{"formula": "Ta5Nb4", "sg": "I4/mmm", "case": "+3% uniaxial strain along [001]", "xc": "v2-sregTM", "density of states within about 0.2 eV of the Fermi energy [states/eV per atom]": 1.426}